Calculations on Sr₄Ca₂V₅MoO₁₈ in P4/mmm with r²SCAN yield a polarization-dependent reflectance difference (633 nm) of 37 points, a mean interband contribution to Im ε between 800 and 2500 nm of 6.5, an average 700–1350 nm optical absorption per particle volume for a small spherical nanoparticle in water of 26.9 μm² per μm³ and an average 400–700 nm optical absorption per particle volume for a small spherical nanoparticle in water of 6.9 μm² per μm³.

With r²SCAN, we obtain for Ca₅La₃Cu₈O₁₆ in P4/mmm a polarization-dependent reflectance difference (633 nm) of 9 points, a mean interband contribution to Im ε between 800 and 2500 nm of 0.1, an average 700–1350 nm optical absorption per particle volume for a small spherical nanoparticle in water of 28.1 μm² per μm³ and an average 400–700 nm optical absorption per particle volume for a small spherical nanoparticle in water of 11.4 μm² per μm³.

Calculations on CaSc₃O₃N in Pm3̄m with r²SCAN yield a polarization-dependent reflectance difference (633 nm) of 0 points, a mean interband contribution to Im ε between 800 and 2500 nm of 4.0, an average 700–1350 nm optical absorption per particle volume for a small spherical nanoparticle in water of 3.8 μm² per μm³ and an average 400–700 nm optical absorption per particle volume for a small spherical nanoparticle in water of 59.6 μm² per μm³.

With r²SCAN, we obtain for ZnSc₈Hf₄Zr₂N₁₅ in I4/m a polarization-dependent reflectance difference (633 nm) of 14 points and a CIELAB a* − b* of 58.

Calculations on Ti3Nb3W2O16 in C2 with r²SCAN yield a polarization-dependent reflectance difference (633 nm) of 9 points.

Calculations on K₃Cu₅Se₅ in C222₁ (wavelength: 633, thickness: 10) with r²SCAN+rVV10 yield a polarization-dependent reflectance difference (633 nm) of 4 points.

With r²SCAN, we obtain for yttrium disulfide (YS₂) in P4/nmm a polarization-dependent reflectance difference (633 nm) of 55 points.

With r²SCAN, we obtain for La4O3N in Pm-3m a polarization-dependent reflectance difference (633 nm) of 0 points, a mean interband contribution to Im ε between 800 and 2500 nm of 2.5, an average 700–1350 nm optical absorption per particle volume for a small spherical nanoparticle in water of 5.3 μm² per μm³ and an average 400–700 nm optical absorption per particle volume for a small spherical nanoparticle in water of 51.7 μm² per μm³.

Calculations on ordered K₀.₅Na₀.₅Au₂ in F4̄3m with r²SCAN yield a polarization-dependent reflectance difference (633 nm) of 0 points.

Calculations on Y₂BiTe₄ in Imma with r²SCAN+rVV10 yield a polarization-dependent reflectance difference (633 nm) of 33 points, a mean interband contribution to Im ε between 800 and 2500 nm of 2.0, an average 700–1350 nm optical absorption per particle volume for a small spherical nanoparticle in water of 18.6 μm² per μm³ and an average 400–700 nm optical absorption per particle volume for a small spherical nanoparticle in water of 15.9 μm² per μm³.

Calculations on MgSc2S3 in Immm with r²SCAN+rVV10 yield a polarization-dependent reflectance difference (633 nm) of 4 points.

With r²SCAN, we obtain for SrNd₃Te₄ in Pm3̄m a polarization-dependent reflectance difference (633 nm) of 0 points, a mean interband contribution to Im ε between 800 and 2500 nm of 2.9, an average 700–1350 nm optical absorption per particle volume for a small spherical nanoparticle in water of 30.9 μm² per μm³ and an average 400–700 nm optical absorption per particle volume for a small spherical nanoparticle in water of 10.7 μm² per μm³.